First-principles data

Formula & Space group & System & experiment & Functional & Remark & Result \\
\hline
BaBi$_{3}$ & Pm$\bar{3}$m, cubic & - & - & optB88-vdW & doubtful & density of states within about 0.2 eV of the Fermi level 0.593 states/eV per atom; mean Fermi velocity 7.836 10⁵ m/s \\
CaF2-type cobalt disilicide & - & +2% uniaxial deformation along [110], cell otherwise fixed & - & GFN1-xTB (tight binding) & - & energy relative to the unstrained cell 4.086 meV/atom; uniaxial stress, positive in tension 4.549 GPa \\
Au$_{2}$InSb & P$\bar{6}$m2, hexagonal & - & - & DFT-PBEsol & - & volume 22.4 Å³ per atom \\
C$_{4}$Si$_{3}$Ti & P$\bar{4}$m2, tetragonal & - & - & DFT-PBEsol & - & bulk modulus 205 GPa \\
fluorite cadmium(II) fluoride & - & same cell size and shape as CaF$_{2}$ & unstrained CdF2 (Fm-3m): band gap 8.0 eV (approximate) & PBEsol+D3 & - & calculated band gap 2.88 eV \\
hexagonal Laves phase CaMg$_{2}$ & - & - & a = 6.225, c = 10.18 Å (hexagonal, X-ray diffraction) & DFT-PBEsol & doubtful: the k-mesh, or the interpolation on it, may be too coarse & lattice constant a 6.229 Å; lattice constant c 9.863 Å \\
HSeY & P$\bar{6}$m2, hexagonal & +0.8% [11$\bar{2}$0] uniaxial strain & - & GW (G0W0@PBE) & - & calculated band gap 2.35 eV \\
ilmenite-type magnesium metasilicate & - & pressurized to 12 GPa & - & DFT-PBEsol & - & change in volume -5.186 % \\
FeB-type lanthanum monosilicide & - & - & - & DFT-PBEsol & without LO-TO splitting & highest zone-center phonon frequency 319 cm⁻¹ \\
GaTiY & P4/nmm, tetragonal & - & - & DFT-PBEsol & - & density 5.457 g/cm³; mean distance to the nearest neighbour 2.816 Å; lattice constant a 4.054 Å; lattice constant c 7.649 Å; mean distance from the Ga site to its 9 nearest neighbours 2.891 Å \\
Al$_{3}$Ba$_{2}$Ge$_{3}$H$_{3}$Sr & R3, rhombohedral & - & - & DFT-PBEsol & - & volume 20.0 Å³ per atom \\
hexagonal SnTi$_{3}$ & - & - & - & rev-vdW-DF2 & doubtful: it includes the strain energy of another functional's geometry & formation energy -0.32 eV per atom \\
A15 CoV$_{3}$ & - & - & - & LAK & doubtful: a missing or small moment may come from starting with too little spin, or none & density of states within about 0.2 eV of the Fermi level 0.598 states/eV per atom \\
silver bismuth telluride & R$\bar{3}$m, rhombohedral & - & - & DFT-PBEsol & - & elastic constant C13 49.09 GPa; elastic constant C33 75.23 GPa; elastic constant C44 26.48 GPa; Poisson's ratio (Hill average) 0.344; longitudinal speed of sound in a polycrystal 3.198 km/s; transverse speed of sound in a polycrystal 1.560 km/s \\
BeTe & F-43m & - & density 5.09 g/cm³, a = 5.626 Å (sphalerite, 298 K) & DFT-PBEsol & - & density 5.133 g/cm³; mean distance to the nearest neighbour 2.430 Å; lattice constant a 5.612 Å; mean distance from the Be site to its 4 nearest neighbours 2.430 Å \\
AsCHfTi & P4/mmm, tetragonal & - & - & DFT-r2SCAN & - & formation energy -0.49 eV per atom \\